{"compound": "Hg4PTe2Br", "space_group": "Pmm2", "method": "PBEsol", "V/N [Å3/atom]": 32.1}